{"compound": "Tl2Bi2SnSe6", "space_group": "P-31m", "method": "r2SCAN", "volume [Å³/atom]": 31.1}
{"compound": "zincblende cobalt monoxide", "method": "r2SCAN", "net magnetic moment [μB/atom]": 0.00}